| Compound | Symmetry | Functional | Theoretical band gap [eV] |
|---|---|---|---|
| MgTi4InN2 | P-6m2 | r2SCAN | 0.0 |